compound	symmetry	method	CBM effective mass [m_0]
C$_{9}$H$_{13}$Cl$_{2}$NO$_{2}$	P2$_{1}$	r²SCAN+rVV10	5.40